Simulation summary

Task: estimate the r2SCAN+rVV10 result for polar orthorhombic (Pca21) Hf0.5Zr0.5O2 with Yb on 6.25% of the cation sites and compensating vacancies on 1.56% of the O sites (fully relaxed, one Hf15Zr15Yb2O63 special quasirandom structure (SQS), single-domain, x_1 along the long axis and x_3 along P, with P referenced to fluorite) (remark: not checked against measurements).
Answer: elastic constant C44 87 GPa, elastic constant C55 84 GPa and elastic constant C66 120 GPa

Task: estimate the r²SCAN result for polar orthorhombic (Pca21) Hf0.5Zr0.5O2 with Ba on 3.12% of the cation sites and compensating vacancies on 1.56% of the O sites (Zr16Hf15BaO63 SQS (one configuration), (001) film, in-plane strain +2% biaxial, single domain, long axis labelled 1, polarization axis labelled 3 with its sense taken from the fluorite parent) (remark: not checked against measurements).
Answer: elastic constant C44 79 GPa, elastic constant C55 53 GPa and elastic constant C66 89 GPa